Computed values

With r2SCAN+U, we obtain for WAs$_2$O$_7$ (space group P1) an average volume per atom of 14.3 Å³ per atom.
With r²SCAN, we obtain for Nb4Co3NiSn4 (space group P-43m) a ρ$_{calc}$ of 8.57 g/cm^3, a formation energy with respect to competing phases of 27 meV atom⁻¹, a cohesive energy E$_c$ of 5.03 eV/atom and a DOS at E$_F$ of 0.54 per eV per atom.
With r2SCAN+rVV10, we obtain for magnesium aluminum telluride (MgAl$_2$Te$_4$) (space group Aem2) a B$_0$ of 32 GPa.
With r²SCAN, we obtain for NaAgMgSiO4 (space group Pc) a formation energy from the elements of -2.31 eV/atom.